DFT results

Formula  Symmetry  Case  Functional  Remark  E_form [eV]
VW₂GeSi₅  I4mm, No. 107  neutral Si on the Ge site, 36-atom supercell, elemental reference states  MACE-MPA-0 (machine-learned potential)  -  -0.6
Co4PtNiAl2  C2/m  neutral Co-on-Al antisite, 32-atom cell, from the pure elements  PBEsol  -  1.2
Ca₃ZnO₄  Pmn2₁, No. 31  neutral O monovacancy (site 2 of 3), 32-atom supercell, elemental reference states  r2SCAN  -  5.5
Sr₂MgS₃  P3̄m1, No. 164  neutral Sr monovacancy, 24-atom supercell, elemental reference states  BLYP  doubtful: it includes the strain energy of another functional's geometry  6.6
Rb₂KTlI₄  P2/m, No. 10  neutral I monovacancy (next to 1 K, 3 Rb and 2 Tl), 32-atom supercell, elemental reference states  PBEsol  -  3.3
Sr₃Au₄Cu₂  C2/m, No. 12  neutral Cu monovacancy, 27-atom supercell, elemental reference states  LDA  doubtful: it includes the strain energy of another functional's geometry  0.3
Sc3TiFe8  R3m  neutral Fe vacancy (site 4 of 4), 36-atom cell, from the pure elements  r2SCAN  doubtful  2.8
InGa5As5Sb  Pm  neutral Ga vacancy (site 5 of 5), 24-atom cell, from the pure elements  r2SCAN  doubtful  2.5
TiSiO4  P63mc  neutral O vacancy (site 1 of 2), 36-atom cell, from the pure elements  HSE06  doubtful: it includes the strain energy of another functional's geometry  6.0
Pt₅Ni₃Si₈  Pm, No. 6  neutral Si monovacancy (site 6 of 8), 32-atom supercell, elemental reference states  PBEsol  -  1.2
KLaO₂  P6₃/mmc, No. 194  neutral K monovacancy, 32-atom supercell, elemental reference states  MACE-MPA-0+D3(BJ) (machine-learned potential)  -  2.4
Ga₆Al₂P₃As₅  Pm, No. 6  neutral As on the Al site (site 1 of 2), 32-atom supercell, elemental reference states  PET-OMat-S (machine-learned potential)  -  2.3
Na₂HgBr₄  Cmmm, No. 65  neutral Na monovacancy, 28-atom supercell, elemental reference states  HSE06  doubtful: it includes the strain energy of another functional's geometry  4.7
Ba₅Sn₂Bi  I4/mcm, No. 140  neutral Bi monovacancy, 32-atom supercell, elemental reference states  PBEsol  -  3.1
HfZr₂Ni₄Bi₄  Fmm2, No. 42  neutral Bi monovacancy (8-fold site), 33-atom supercell, elemental reference states  HSE06  doubtful: it includes the strain energy of another functional's geometry  4.8
Mo₂Ir₃B₅  Imm2, No. 44  neutral C interstitial, 50-atom supercell, elemental reference states  rMS-RPBEl  doubtful: it includes the strain energy of another functional's geometry  3.5
CaMg₂Cu₂  C2/m, No. 12  neutral Mg on the Cu site, 45-atom supercell, elemental reference states  HSE06  doubtful: it includes the strain energy of another functional's geometry  0.8
InGa₂AsSb₂  Pm, No. 6  neutral As monovacancy (next to 4 Ga), 24-atom supercell, elemental reference states  PBEsol+D3(BJ)  doubtful: it includes the strain energy of another functional's geometry  2.9
TiPdZnAl  F-43m  neutral Ti-on-Pd antisite, 32-atom cell, from the pure elements  r2SCAN+SOC  -  1.1
VZn7  Fm-3m  neutral Zn vacancy (next to 2 V and 10 Zn), 32-atom cell, V-rich  PET-OMat-S (machine-learned potential)  -  -0.3
Zr8C3N4  C2/m  neutral C-on-N antisite (site 2 of 3), 30-atom cell, from the pure elements  PBEsol  -  1.8
In₂Ga₄P₃As₃  P1, No. 1  neutral As on the In site (next to 4 As), 24-atom supercell, elemental reference states  PET-OMat-S+D3(BJ) (machine-learned potential)  -  1.4
AgGaSe₂O₈  C2/m, No. 12  neutral O monovacancy (site 1 of 3), 48-atom supercell, elemental reference states  PBEsol  -  0.8
Pd₃CuZn₂  P4/mmm, No. 123  neutral Zn on the Pd site (next to 4 Cu, 6 Pd and 4 Zn), 24-atom supercell, elemental reference states  MACE-MPA-0 (machine-learned potential)  -  0.5